Simulation summary

Q: What does DFT-r2SCAN give for ZrTaCo2Ir2Zn2 [P-4m2]?
A: The permittivity at 633 nm (ε1) is 11 and the permittivity at 633 nm (ε2) is 18.

Q: What does DFT-r2SCAN give for Pa3N4Se [P4/mmm]?
A: The permittivity at 633 nm (ε1) is 12 and the permittivity at 633 nm (ε2) is 1.1.

Q: What does DFT-r2SCAN give for Hf3Ir2PdAl3 [P-62m]?
A: The permittivity at 633 nm (ε1) is 5.0 and the permittivity at 633 nm (ε2) is 25.

Task: estimate the DFT-r2SCAN result for Sc3As2Te [I4/mmm].
Answer: permittivity at 633 nm (ε1) 8.3 and permittivity at 633 nm (ε2) 8.8

Q: What does DFT-r2SCAN give for V2Ru3Pt [I41/amd]?
A: The permittivity at 633 nm (ε1) is -6.0 and the permittivity at 633 nm (ε2) is 42.

Task: estimate the DFT-r2SCAN result for Ti2InN [P63/mmc].
Answer: permittivity at 633 nm (ε1) 2.8 and permittivity at 633 nm (ε2) 22

Task: estimate the DFT-r2SCAN result for CrPt2Cu [P4/mmm].
Answer: permittivity at 633 nm (ε1) -6.3 and permittivity at 633 nm (ε2) 30

Q: What does DFT-r2SCAN give for Ru4CuGa5 [P4/mmm]?
A: The permittivity at 633 nm (ε1) is 2.4 and the permittivity at 633 nm (ε2) is 12.

Task: estimate the r²SCAN+rVV10 result for Sb4Te2S [R-3m].
Answer: permittivity at 633 nm (ε1) 20 and permittivity at 633 nm (ε2) 36

Task: estimate the DFT-r2SCAN result for LaMg3Ru [P21/m].
Answer: permittivity at 633 nm (ε1) -5.8 and permittivity at 633 nm (ε2) 19

Task: estimate the DFT-r2SCAN result for SnSbO4 [I41md].
Answer: permittivity at 633 nm (ε1) 4.4 and permittivity at 633 nm (ε2) 5.5

Q: What does DFT-r2SCAN give for Mg8Au2In [C2/m]?
A: The permittivity at 633 nm (ε1) is -24 and the permittivity at 633 nm (ε2) is 17.

Task: estimate the DFT-r2SCAN result for YPd2Cu2Ag [Imm2].
Answer: permittivity at 633 nm (ε1) -5.3 and permittivity at 633 nm (ε2) 22

Task: estimate the DFT-r2SCAN result for Y2FeRh2Ir2B4 [Fmmm].
Answer: permittivity at 633 nm (ε1) 2.7 and permittivity at 633 nm (ε2) 26

Q: What does DFT-r2SCAN give for Pd7CuP2 [I4/mmm]?
A: The permittivity at 633 nm (ε1) is -2.9 and the permittivity at 633 nm (ε2) is 15.

Q: What does DFT-r2SCAN give for PdHf3S6 [R-3]?
A: The permittivity at 633 nm (ε1) is 4.6 and the permittivity at 633 nm (ε2) is 7.5.